Relaxed structures from a DFT study of Ni on Si's site at the C core of the 90° Shockley partial in SiC (F-43m)

They can include metastable forms and reference structures, such as a clean host or a free molecule. Learned potentials proposed many of the starting structures, and made any amorphous part.

The defect in the dipole's cell (C288NiSi287, charge -1, net moment 1 μB), relaxed in r2SCAN:
576
Lattice="15.0888 -15.1411 0.0158 16.9147 15.1411 -0.0209 0 0 12.3218" pbc="T T T"
Si 17.458 -12.283 0.012
C 12.054 -10.414 0.013
Si 13.837 -9.778 0.011
C 8.443 -7.881 0.019
C 13.825 -7.882 0.007
C 15.647 -5.363 0.004
Si 22.71 -4.767 0.005
Si 6.601 -4.694 0.012
C 22.76 -2.883 0.014
C 27.859 -2.912 0.01
C 6.525 -2.803 0.007
Si 2.875 -2.194 0.012
Si 14.034 -2.198 0.001
C 2.616 -0.307 0.033
C 14.29 -0.315 0.003
Si 0.809 0.322 0.006
Si 6.05 0.364 0.017
C 16.276 2.211 -0.002
C 27.267 2.159 0.014
Si 18.078 2.843 -0.003
Si 29.041 2.828 -0.002
Si 12.824 2.898 -0.002
C 18.153 4.735 0.002
C 23.547 4.685 0.035
C 12.868 4.762 0.002
Si 25.35 5.329 0.009
Si 14.63 5.378 0
Si 19.949 5.357 0.008
C 14.638 7.254 0.002
C 19.967 7.256 0.004
Si 11.104 7.864 0.008
Si 16.4 7.889 -0.002
Si 21.756 7.888 0.009
C 11.08 9.724 0.029
C 16.365 9.775 -0.006
C 21.732 9.791 -0.002
Si 12.824 10.362 -0.002
Si 18.127 10.41 -0.007
C 18.033 12.3 -0.014
Si 14.474 12.908 -0.016
Si 10.912 0.501 0.137
Si 23.537 2.756 0.076
Si 24.539 -2.316 0.151
C 25.075 -0.49 0.648
Si 8.812 0.507 1.165
C 26.6 -0.492 1.335
C 9.409 -2.732 1.449
C 14.739 -10.405 1.55
C 20.032 -10.365 1.529
Si 16.507 -9.77 1.547
C 11.131 -7.886 1.549
C 16.493 -7.883 1.544
C 21.778 -7.878 1.533
Si 12.931 -7.254 1.548
Si 23.549 -7.284 1.541
Si 18.265 -7.247 1.541
C 12.967 -5.352 1.547
C 18.295 -5.367 1.54
C 23.544 -5.438 1.547
C 7.55 -5.296 1.549
Si 9.368 -4.661 1.509
Si 14.774 -4.729 1.545
Si 20.074 -4.749 1.539
C 20.152 -2.865 1.538
C 14.878 -2.837 1.547
Si 21.93 -2.268 1.544
Si 11.338 -2.152 1.526
Si 16.697 -2.204 1.538
C 22.165 -0.374 1.497
C 16.926 -0.317 1.53
Si 18.749 0.312 1.505
Si 30.171 0.31 1.515
C 3.261 2.231 1.534
C 13.647 2.216 1.538
C 18.955 2.203 1.533
C 8.447 2.32 1.464
Si 15.424 2.849 1.54
Si 20.791 2.811 1.542
Si 4.983 2.907 1.516
Si 10.199 2.949 1.521
C 15.496 4.735 1.54
C 20.843 4.716 1.549
C 26.243 4.667 1.544
C 10.219 4.797 1.533
Si 6.699 5.407 1.504
Si 11.99 5.383 1.538
Si 17.275 5.369 1.541
C 11.99 7.243 1.546
C 17.292 7.26 1.54
Si 13.748 7.874 1.541
Si 19.071 7.893 1.542
C 13.717 9.749 1.542
C 19.042 9.789 1.536
Si 15.462 10.396 1.534
Si 20.821 10.432 1.536
C 15.377 12.281 1.526
Si 17.111 12.931 1.526
C 16.888 14.822 1.521
C 13.052 -12.935 1.551
Si 14.813 -12.296 1.553
Si 11.13 -9.805 1.555
Si 7.545 -7.231 1.562
Si 25.296 -4.829 1.61
C 3.826 -2.812 1.556
Si 26.968 -2.333 1.554
Si 5.61 -2.143 1.569
C 5.337 -0.256 1.613
C 11.754 -0.3 1.588
Si 3.48 0.345 1.565
Si 13.498 0.327 1.558
Si 26.266 2.725 1.56
Si 22.653 5.33 1.573
C 22.667 7.254 1.553
C 25.264 -2.988 1.715
C 24.379 2.113 1.668
Si 23.916 0.233 1.887
C 9.089 -0.276 2.892
Si 8.6 -2.103 3.021
C 29.28 -0.337 3.018
Si 21.338 0.27 3.027
Si 27.401 0.258 2.973
Si 7.578 2.95 3.013
C 7.58 4.803 3.039
C 15.715 -12.926 3.091
Si 17.464 -12.285 3.093
C 12.05 -10.423 3.092
C 17.396 -10.401 3.087
Si 13.834 -9.783 3.089
Si 19.151 -9.758 3.08
C 8.442 -7.884 3.099
C 13.824 -7.887 3.087
C 19.133 -7.886 3.08
Si 15.61 -7.255 3.084
Si 20.899 -7.27 3.076
Si 10.237 -7.232 3.086
C 15.647 -5.366 3.083
C 20.906 -5.414 3.08
C 10.257 -5.303 3.072
Si 22.674 -4.841 3.083
Si 12.081 -4.705 3.087
Si 17.435 -4.733 3.08
Si 6.652 -4.637 3.095
C 22.675 -3.015 3.082
C 27.853 -2.907 3.101
C 12.163 -2.806 3.095
C 17.534 -2.846 3.078
C 6.646 -2.668 3.092
Si 2.868 -2.197 3.09
Si 14.023 -2.192 3.089
Si 19.328 -2.222 3.074
C 2.624 -0.306 3.088
C 14.291 -0.309 3.112
C 19.541 -0.332 3.059
Si 0.822 0.323 3.073
Si 10.862 0.347 3.09
Si 16.099 0.324 3.087
C 11.013 2.236 3.057
C 16.282 2.212 3.079
C 21.654 2.161 3.104
C 27.242 2.161 3.073
C 5.822 2.353 3.068
Si 18.084 2.843 3.076
Si 29.03 2.816 3.066
Si 12.789 2.852 3.072
C 12.848 4.73 3.076
C 18.157 4.737 3.08
C 23.544 4.683 3.136
Si 25.351 5.326 3.092
Si 9.343 5.403 3.068
Si 14.618 5.362 3.078
Si 19.955 5.361 3.087
C 14.631 7.242 3.079
C 9.339 7.253 3.074
C 19.976 7.268 3.083
Si 11.11 7.846 3.091
Si 16.396 7.883 3.079
Si 21.771 7.906 3.088
C 11.095 9.696 3.114
C 16.363 9.77 3.074
C 21.763 9.83 3.078
Si 12.829 10.356 3.088
Si 18.125 10.407 3.074
C 18.03 12.297 3.066
Si 14.466 12.913 3.057
Si 6.013 0.502 3.215
Si 23.53 2.756 3.197
Si 24.36 -2.352 3.263
C 23.838 -0.513 3.741
Si 8.105 0.511 4.25
C 22.299 -0.499 4.414
C 8.437 2.32 4.548
C 13.038 -12.94 4.627
Si 14.807 -12.302 4.63
C 14.734 -10.41 4.63
C 20.029 -10.363 4.629
Si 11.148 -9.784 4.633
Si 16.504 -9.773 4.627
C 11.14 -7.875 4.625
C 16.489 -7.887 4.625
C 21.779 -7.88 4.617
Si 18.261 -7.253 4.621
Si 23.55 -7.281 4.632
Si 7.543 -7.233 4.64
Si 12.936 -7.25 4.626
C 12.972 -5.353 4.622
C 18.288 -5.375 4.621
C 23.546 -5.429 4.635
C 7.55 -5.301 4.635
Si 20.065 -4.764 4.619
Si 9.364 -4.664 4.624
Si 14.777 -4.73 4.623
C 20.135 -2.891 4.617
C 3.809 -2.831 4.625
C 14.883 -2.841 4.622
C 9.402 -2.735 4.619
Si 21.91 -2.329 4.608
Si 26.959 -2.284 4.633
Si 16.697 -2.204 4.619
Si 5.575 -2.144 4.629
C 26.73 -0.388 4.558
C 16.935 -0.318 4.621
Si 3.418 0.336 4.648
Si 13.433 0.339 4.647
Si 18.74 0.316 4.605
Si 30.151 0.306 4.576
C 3.253 2.23 4.623
C 13.634 2.22 4.619
C 18.945 2.207 4.619
Si 15.421 2.847 4.617
Si 20.773 2.821 4.627
Si 26.336 2.798 4.647
Si 4.978 2.911 4.62
Si 10.193 2.901 4.595
C 15.492 4.734 4.619
C 20.837 4.723 4.631
C 26.278 4.707 4.627
C 10.215 4.764 4.603
Si 6.699 5.403 4.591
Si 11.986 5.363 4.617
Si 17.273 5.366 4.62
C 11.993 7.22 4.622
C 17.289 7.256 4.619
C 22.664 7.259 4.635
Si 13.749 7.864 4.62
Si 19.069 7.888 4.622
C 13.723 9.736 4.619
C 19.038 9.781 4.615
Si 15.463 10.395 4.613
Si 20.815 10.422 4.616
C 15.376 12.284 4.601
Si 17.112 12.931 4.603
C 16.89 14.824 4.587
Si 25.308 -4.834 4.672
C 25.279 -2.983 4.725
Si 11.295 -2.154 4.651
C 5.163 -0.282 4.682
C 11.572 -0.27 4.693
Si 22.647 5.338 4.656
C 24.555 2.135 4.753
Si 24.981 0.243 4.973
C 7.824 -0.284 5.96
Si 19.336 -2.219 6.149
Si 8.319 -2.137 6.093
C 19.629 -0.335 6.104
C 29.361 -0.343 6.131
Si 27.562 0.248 6.093
Si 21.513 0.264 6.059
C 21.686 2.162 6.143
C 5.873 2.257 6.144
Si 7.587 2.935 6.101
C 7.578 4.789 6.125
Si 9.344 5.386 6.143
C 18.033 12.299 6.147
Si 14.47 12.902 6.142
C 15.708 -12.926 6.173
Si 17.457 -12.284 6.173
C 12.053 -10.418 6.174
C 17.395 -10.397 6.168
Si 13.835 -9.78 6.172
Si 19.148 -9.74 6.162
C 8.442 -7.883 6.181
C 13.824 -7.884 6.168
C 19.138 -7.868 6.161
Si 15.61 -7.254 6.166
Si 20.909 -7.25 6.158
Si 10.241 -7.242 6.166
C 15.646 -5.364 6.165
C 20.929 -5.38 6.161
C 10.272 -5.329 6.152
Si 22.706 -4.783 6.178
Si 6.6 -4.695 6.174
Si 12.091 -4.716 6.162
Si 17.436 -4.732 6.162
C 22.751 -2.899 6.171
C 27.856 -2.925 6.16
C 6.525 -2.803 6.168
C 12.194 -2.824 6.161
C 17.534 -2.844 6.158
Si 2.874 -2.195 6.173
Si 14.034 -2.198 6.162
C 2.615 -0.307 6.195
C 14.29 -0.315 6.163
Si 0.809 0.321 6.168
Si 16.09 0.323 6.152
Si 6.05 0.362 6.178
C 27.267 2.149 6.175
C 16.275 2.211 6.159
C 11.069 2.344 6.151
Si 23.544 2.742 6.24
Si 18.078 2.843 6.157
Si 29.04 2.824 6.16
Si 12.823 2.897 6.159
C 18.152 4.735 6.163
C 23.549 4.677 6.198
C 12.867 4.76 6.162
Si 25.35 5.326 6.171
Si 14.628 5.377 6.161
Si 19.949 5.356 6.169
C 9.341 7.235 6.15
C 14.637 7.253 6.163
C 19.966 7.255 6.165
Si 11.112 7.834 6.162
Si 16.399 7.888 6.16
Si 21.755 7.888 6.171
C 11.097 9.675 6.175
C 16.365 9.774 6.156
C 21.731 9.79 6.159
Si 12.827 10.347 6.156
Si 18.127 10.41 6.154
Si 24.536 -2.368 6.344
Si 10.912 0.5 6.298
C 25.055 -0.528 6.786
Si 8.812 0.506 7.326
C 26.588 -0.515 7.487
C 9.409 -2.732 7.61
C 8.447 2.319 7.626
C 13.052 -12.937 7.712
Si 14.813 -12.296 7.714
C 14.739 -10.406 7.711
C 20.031 -10.366 7.69
Si 11.129 -9.808 7.716
Si 16.507 -9.77 7.708
C 11.13 -7.888 7.71
C 16.494 -7.883 7.706
C 21.776 -7.883 7.694
Si 12.93 -7.255 7.709
Si 23.547 -7.292 7.704
Si 7.545 -7.232 7.723
Si 18.266 -7.246 7.703
C 23.549 -5.455 7.704
C 12.967 -5.353 7.708
C 18.296 -5.366 7.701
C 7.55 -5.297 7.71
Si 9.367 -4.661 7.67
Si 14.774 -4.73 7.706
Si 20.076 -4.743 7.702
C 20.143 -2.864 7.689
C 3.826 -2.812 7.718
C 14.878 -2.837 7.708
Si 26.947 -2.367 7.719
Si 21.93 -2.258 7.702
Si 11.338 -2.152 7.687
Si 16.699 -2.204 7.7
Si 5.61 -2.143 7.73
C 22.156 -0.371 7.662
C 11.754 -0.3 7.749
C 16.93 -0.317 7.686
Si 3.48 0.345 7.726
Si 13.498 0.327 7.719
Si 18.757 0.31 7.66
Si 30.169 0.308 7.677
C 3.26 2.23 7.695
C 13.646 2.218 7.7
C 18.957 2.201 7.691
Si 26.265 2.715 7.722
Si 15.424 2.85 7.701
Si 20.794 2.806 7.7
Si 4.982 2.906 7.677
Si 10.199 2.947 7.684
C 15.495 4.736 7.702
C 20.844 4.712 7.707
C 26.242 4.661 7.705
C 10.219 4.793 7.696
Si 22.654 5.325 7.734
Si 6.697 5.405 7.666
Si 11.99 5.379 7.702
Si 17.274 5.369 7.702
C 11.991 7.236 7.711
C 17.29 7.26 7.701
C 22.667 7.252 7.713
Si 13.746 7.873 7.704
Si 19.07 7.892 7.703
C 13.715 9.747 7.704
C 19.041 9.788 7.698
Si 15.46 10.395 7.696
Si 20.82 10.432 7.698
C 15.374 12.28 7.685
Si 17.108 12.93 7.686
C 16.887 14.822 7.683
Si 25.312 -4.873 7.753
C 25.3 -3.098 7.809
C 5.336 -0.256 7.775
C 24.384 2.084 7.834
Si 23.91 0.174 8.074
C 9.09 -0.276 9.054
Si 27.389 0.253 9.131
C 17.398 -10.399 9.248
Si 13.834 -9.783 9.25
Si 19.153 -9.753 9.24
C 13.825 -7.887 9.248
C 19.139 -7.88 9.241
Si 15.61 -7.255 9.245
Si 20.907 -7.255 9.236
Si 10.236 -7.233 9.247
C 15.648 -5.366 9.244
C 20.923 -5.395 9.238
C 10.257 -5.303 9.233
Si 22.706 -4.79 9.229
Si 12.082 -4.705 9.248
Si 17.438 -4.733 9.242
C 22.667 -2.96 9.208
C 17.537 -2.846 9.24
Si 19.336 -2.225 9.238
Si 8.6 -2.103 9.182
C 2.624 -0.306 9.25
C 19.532 -0.334 9.219
C 29.276 -0.338 9.178
Si 0.821 0.323 9.234
Si 16.102 0.323 9.246
Si 21.321 0.273 9.193
C 11.014 2.236 9.219
C 16.283 2.211 9.239
C 27.242 2.16 9.232
C 5.822 2.353 9.229
Si 18.086 2.841 9.236
Si 29.029 2.815 9.226
Si 12.789 2.854 9.235
Si 7.578 2.951 9.174
C 12.847 4.732 9.242
C 18.158 4.736 9.24
C 7.58 4.803 9.2
Si 9.343 5.403 9.231
Si 14.618 5.363 9.241
Si 19.956 5.359 9.246
C 14.63 7.243 9.243
C 9.34 7.252 9.237
C 19.977 7.266 9.242
Si 16.395 7.883 9.241
Si 21.771 7.905 9.248
C 16.361 9.77 9.237
C 21.763 9.83 9.238
Si 18.123 10.407 9.235
C 18.028 12.297 9.226
Si 14.462 12.913 9.217
C 15.716 -12.925 9.252
Si 17.465 -12.283 9.254
C 12.05 -10.424 9.253
C 8.442 -7.885 9.26
Si 6.652 -4.637 9.256
C 27.856 -2.908 9.264
C 12.164 -2.806 9.257
C 6.646 -2.668 9.253
Si 2.867 -2.197 9.251
Si 14.025 -2.192 9.251
Ni 24.421 -2.195 9.338
C 14.293 -0.309 9.271
Si 10.863 0.347 9.251
C 21.652 2.163 9.263
C 23.545 4.677 9.295
Si 25.35 5.323 9.252
Si 11.11 7.848 9.259
C 11.097 9.688 9.28
Si 12.822 10.358 9.251
Si 6.013 0.503 9.376
Si 23.531 2.744 9.356
C 23.722 -0.519 10.079
Si 8.105 0.512 10.411
C 22.237 -0.458 10.625
Si 21.944 -2.302 10.749
C 26.72 -0.374 10.72
Si 30.15 0.308 10.734
C 8.437 2.322 10.709
C 16.89 14.825 10.747
C 13.038 -12.938 10.787
Si 14.807 -12.3 10.791
C 14.736 -10.409 10.791
C 20.032 -10.359 10.79
Si 11.148 -9.783 10.793
Si 16.505 -9.772 10.788
C 11.141 -7.873 10.786
C 16.492 -7.885 10.786
C 21.783 -7.872 10.777
Si 23.551 -7.262 10.787
Si 7.544 -7.233 10.8
Si 12.936 -7.249 10.786
Si 18.265 -7.249 10.781
C 12.973 -5.352 10.783
C 18.295 -5.372 10.781
C 23.549 -5.409 10.787
C 7.55 -5.301 10.795
Si 20.074 -4.754 10.777
Si 25.298 -4.778 10.811
Si 9.365 -4.663 10.785
Si 14.778 -4.73 10.784
C 20.15 -2.888 10.782
C 3.808 -2.831 10.785
C 14.885 -2.841 10.784
C 9.402 -2.735 10.78
Si 26.951 -2.271 10.786
Si 11.295 -2.154 10.811
Si 16.701 -2.205 10.78
Si 5.575 -2.144 10.79
C 5.163 -0.281 10.843
C 16.932 -0.319 10.783
Si 3.418 0.337 10.808
Si 13.435 0.339 10.807
Si 18.735 0.314 10.768
C 3.254 2.231 10.784
C 13.635 2.219 10.78
C 18.945 2.206 10.781
Si 15.422 2.846 10.777
Si 20.773 2.822 10.789
Si 26.336 2.801 10.805
Si 4.979 2.914 10.78
Si 10.193 2.904 10.757
C 15.493 4.734 10.781
C 20.837 4.724 10.792
C 26.279 4.71 10.787
C 10.216 4.767 10.766
Si 22.647 5.339 10.814
Si 6.701 5.41 10.751
Si 11.984 5.371 10.784
Si 17.274 5.365 10.78
C 11.989 7.232 10.795
C 17.29 7.256 10.78
C 22.664 7.259 10.794
Si 13.747 7.869 10.785
Si 19.069 7.888 10.782
C 13.719 9.741 10.785
C 19.038 9.781 10.775
Si 15.46 10.397 10.775
Si 20.815 10.422 10.776
C 15.374 12.287 10.763
Si 17.11 12.932 10.764
C 25.304 -2.951 10.928
C 11.573 -0.27 10.854
C 24.555 2.144 10.915
Si 24.974 0.248 11.175
C 7.825 -0.283 12.121
Si 21.476 0.269 12.231
Si 27.563 0.261 12.25
C 15.709 -12.925 12.334
C 17.396 -10.395 12.329
Si 19.15 -9.738 12.322
C 19.141 -7.865 12.322
Si 15.611 -7.253 12.327
Si 10.241 -7.241 12.327
Si 20.912 -7.245 12.318
C 20.934 -5.375 12.323
C 10.272 -5.328 12.313
Si 12.091 -4.716 12.323
Si 17.438 -4.731 12.321
C 12.194 -2.824 12.321
C 17.539 -2.843 12.321
Si 19.344 -2.22 12.31
Si 8.319 -2.137 12.254
C 19.611 -0.333 12.278
C 29.362 -0.338 12.29
Si 16.089 0.322 12.314
C 21.679 2.169 12.312
C 5.874 2.259 12.305
C 11.07 2.346 12.312
Si 7.588 2.939 12.261
C 7.579 4.794 12.285
Si 9.345 5.395 12.303
C 9.34 7.249 12.309
